DFT results

compound & method & valence offset (film less substrate) [eV] & conduction offset (film less substrate) [eV] \\
\hline
Mg$_2$NF(101)/ZnO(10$\bar{1}$0) heterostructure & r²SCAN+rVV10 with HSE06 band edges & 0.830 & 1.98 \\
hexagonal CdS(10$\bar{1}$0)/LaCuOS(001) heterostructure & r²SCAN+rVV10 with HSE06 band edges & -1.39 & -2.05 \\
P4/nmm AcOBr(001) on F-43m InP(100) & r²SCAN+rVV10 with HSE06 band edges & -2.43 & 1.37 \\
cubic ZrO$_2$(110)/Sc$_2$O$_3$(110) heterostructure & r²SCAN+rVV10 with HSE06 band edges & 0.247 & -0.443 \\